First-principles data

According to HSE06, Pb substituting for Al (site 1 of 2) in In4Al2P5As (Pmm2) (1 in 4) (remark: doubtful: it includes the strain energy of another functional's geometry) has a substitution energy of 2.36 eV.
At the SevenNet-0 (machine-learned potential) level, $\mathrm{Ag_{Ni}}$ in Y$_{12}$Ni$_{6}$Sn (Im$\bar{3}$) (on 1 of 12 sublattice sites) shows a substitution energy of 0.60 eV.
According to r2SCAN+SOC, $\mathrm{Ir_{Au}}$ in A15 Ta$_{3}$Au (Pm$\bar{3}$n) (on 1 of 8 sublattice sites) has a substitution energy of -1.83 eV.
According to TM, $\mathrm{As_{Ge}}$ in Hf$_{3}$GeCN (P$\bar{3}$m1) (on 1 of 6 sublattice sites) (remark: doubtful: it includes the strain energy of another functional's geometry) has a substitution energy of -0.10 eV.
According to optB86b-vdW, $\mathrm{Sb_{Ge}}$ (next to 2 Ni and 1 Pt) in Zr$_{2}$PtNiGe$_{4}$ (Pm) (on 1 of 16 sublattice sites) (remark: doubtful: it includes the strain energy of another functional's geometry) has a substitution energy of 0.33 eV.
At the PET-OMat-S (machine-learned potential) level, $\mathrm{Al_{Fe}}$ in MnFePt$_{4}$Ga$_{2}$ (P4/mmm) (on 1 of 4 sublattice sites) shows a substitution energy of -1.41 eV.
At the r²SCAN level, Ta substituting for Nb in NbVO5 (Pnma) (1 in 4) (remark: doubtful) shows a substitution energy of -0.80 eV.
According to BEEF-vdW, Ge substituting for O in rock-salt BaO (Fm-3m) (1 in 27) (remark: doubtful: it includes the strain energy of another functional's geometry) has a substitution energy of 7.68 eV.
At the MS-B86bl level, Sn substituting for Ga in YPd5Ga (P4/mmm) (1 in 4) (remark: doubtful: it includes the strain energy of another functional's geometry) shows a substitution energy of -0.04 eV.
At the SOGGA11 level, $\mathrm{Mg_{In}}$ in InAl$_{4}$AsSb$_{4}$ (R3m) (on 1 of 4 sublattice sites) (remark: doubtful: it includes the strain energy of another functional's geometry) shows a substitution energy of -0.56 eV.
At the r²SCAN level, $\mathrm{Cr_{Pb}}$ (6-fold site) in minium (Pb$_{3}$O$_{4}$) (on 1 of 12 sublattice sites) shows a substitution energy of -2.89 eV.
According to HSE06, $\mathrm{Br_{S}}$ (3-fold site) in Mo$_{3}$S$_{4}$ (R$\bar{3}$) (on 1 of 16 sublattice sites) (remark: doubtful: it includes the strain energy of another functional's geometry) has a substitution energy of -0.14 eV.
According to r²SCAN, $\mathrm{I_{Te}}$ (site 2 of 2) in Pb$_{4}$SnSe$_{2}$Te$_{3}$ (C2/m) (on 1 of 9 sublattice sites) has a substitution energy of 0.11 eV.
At the r²SCAN level, $\mathrm{Si_{P}}$ (site 3 of 3) in Ga$_{3}$Al$_{2}$P$_{5}$ (C2) (on 1 of 15 sublattice sites) shows a substitution energy of 2.43 eV.
According to r²SCAN, $\mathrm{In_{Ir}}$ in W$_{6}$IrCo (Pm$\bar{3}$) (on 1 of 4 sublattice sites) (remark: doubtful: it includes the strain energy of another functional's geometry) has a substitution energy of 2.02 eV.
At the mBEEF level, $\mathrm{Si_{Ga}}$ (site 3 of 4) in Ga$_{4}$Al$_{3}$N$_{5}$P$_{2}$ (Cm) (on 1 of 8 sublattice sites) (remark: doubtful: it includes the strain energy of another functional's geometry) shows a substitution energy of 0.39 eV.
According to HSE06, $\mathrm{Al_{Sn}}$ in HgSnBi$_{2}$ (Fm$\bar{3}$m) (on 1 of 8 sublattice sites) (remark: doubtful) has a substitution energy of -0.21 eV.
At the PBEsol level, $\mathrm{Ta_{Hf}}$ in CsRbAg$_{2}$HfSe$_{4}$ (P2) (on 1 of 4 sublattice sites) shows a substitution energy of 2.55 eV.
At the r²SCAN level, $\mathrm{Ca_{Ba}}$ in BaIrGe (P2$_{1}$3) (on 1 of 8 sublattice sites) shows a substitution energy of 0.20 eV.
At the r²SCAN level, $\mathrm{Sb_{Zn}}$ (12-fold site) in Zr$_{3}$Zn$_{3}$N (Fd$\bar{3}$m) (on 1 of 12 sublattice sites) shows a substitution energy of 0.07 eV.
According to TM, $\mathrm{Y_{Pd}}$ in PdIn (Pm$\bar{3}$m) (on 1 of 16 sublattice sites) (remark: doubtful: it includes the strain energy of another functional's geometry) has a substitution energy of 1.31 eV.
According to PET-OMat-S (machine-learned potential), $\mathrm{Sn_{Li}}$ (site 1 of 3) in Li$_{7}$TaO$_{6}$ (R3) (on 1 of 14 sublattice sites) has a substitution energy of 5.08 eV.
At the r2SCAN+SOC level, Y substituting for Sc (9-fold site) in Sc4N2Te3 (Pnma) (1 in 16) (remark: doubtful: it includes the strain energy of another functional's geometry) shows a substitution energy of -0.13 eV.
According to r2SCAN+rVV10, N substituting for O (site 3 of 3) in KFeTi2O6 (C2/c) (1 in 24) (remark: not the ground state; doubtful: it includes the strain energy of another functional's geometry) has a substitution energy of 4.74 eV.